KCuH2O2 (#5), at a pressure of 2.5 GPa; DFT (r2SCAN); theoretical lowest direct bandgap 3.019 eV